Calculated properties

[HSE06] α-alumina, Se_{O}, charge +1, spin 1/2, about C2 symmetry, nucleus: Al with 5 O at 1.76 to 2.12 Å and 1 Se at 2.33 Å, 2.33 Å from the atom with the most spin, mean of 2 alike (remark: this charge is never the stable one; the isotropic part lacks core polarization): ²⁷Al principal hyperfine constant A_ii (smallest in magnitude) = 5.97 MHz, ²⁷Al principal hyperfine constant A_ii (middle in magnitude) = 6.34 MHz, ²⁷Al principal hyperfine constant A_ii (largest in magnitude) = 16.6 MHz
[HSE06] 2H-aluminum nitride, Pd_{Al}, charge -2, spin 1/2, about Cs symmetry, nucleus: Al with 4 N at 1.82 to 1.91 Å, 3.11 Å from the atom with the most spin, mean of 2 alike (remark: the isotropic part lacks core polarization): ²⁷Al principal hyperfine constant A_ii (smallest in magnitude) = 0.90 MHz, ²⁷Al principal hyperfine constant A_ii (middle in magnitude) = 2.13 MHz, ²⁷Al principal hyperfine constant A_ii (largest in magnitude) = 3.16 MHz